DFT results

As measured, TaB (Cmcm) has a work function of 2.89 eV. GGA-PBEsol predicts that the tantalum monoboride(010) surface (Cmcm) has a work function Φ of 4.87 eV.
r²SCAN gives the Fe2TcGa(110) surface (I4/mmm) a work function Φ of 4.13 eV.
r²SCAN predicts that the MgPd4Au4(411) surface (I4/mmm) has a work function Φ of 4.88 eV.
r²SCAN predicts that the Sc4NiAu3(111) surface (P4/mmm) (spin polarisation off) has a work function Φ of 3.44 eV.
GGA-PBEsol predicts that the Lu6Ni2Sn(101) surface (Immm) (spin polarisation off) has a work function Φ of 3.77 eV.
r²SCAN gives the Co3Ga2Sn2(101) surface (Immm) a work function Φ of 4.58 eV.
r²SCAN predicts that the ReNi(100) surface (P4/mmm) (spin polarisation off) has a work function Φ of 4.82 eV.
r²SCAN predicts that the (100) surface of Mn2Pd7Sn3 (I4/mmm) has a work function Φ of 4.56 eV.
r²SCAN predicts that the (101) surface of Ti2CrRh (P4/mmm) has a work function Φ of 3.80 eV.
r²SCAN gives the Ti6In2O(100) surface (C2/m) a work function Φ of 4.31 eV.
r²SCAN predicts that the Ti3WC4(01-18) surface (R-3m) has a work function Φ of 3.96 eV.
r²SCAN gives the MoMn2B4(015) surface (Immm) a work function Φ of 4.55 eV.
r²SCAN gives the YCuAl(10-10) surface (P-62m) a work function Φ of 3.09 eV.
r²SCAN gives the Lu2FeAl3(20-25) surface (R-3m) a work function Φ of 3.51 eV.
r²SCAN+rVV10 gives the HfTi2N4(023) surface (Cmcm) a work function Φ of 5.83 eV.
r²SCAN gives the Zr3Co(021) surface (Cmcm) a work function Φ of 3.19 eV.
r²SCAN gives the (100) surface of LaPd2GeSb (P4/nmm) a work function Φ of 4.12 eV.
r²SCAN predicts that the (110) surface of NaTa3N5 (Cmcm) has a work function Φ of 2.14 eV.
r²SCAN predicts that the K2In7(21-30) surface (P-3m1) has a work function Φ of 3.34 eV.
r²SCAN predicts that the Hf3Nb2Ga3(0001) surface (P63/mcm) has a work function Φ of 3.64 eV.
r²SCAN predicts that the (212) surface of CoGaGe (Pnma) (no spin) has a work function Φ of 4.59 eV.
r²SCAN predicts that the SnVO4(100) surface (I41md) has a work function Φ of 5.37 eV.
r²SCAN gives the AgAu7Al2(114) surface (I4/mmm) a work function Φ of 4.82 eV.
r²SCAN predicts that the LaCu(211) surface (Pnma) has a work function Φ of 2.95 eV.